Calculated properties

c-BN(110)/AuZn interface; r²SCAN; interface energy 3.64 J/m²
InGaP2(001)/WB interface; r²SCAN; interface energy 1.66 J/m²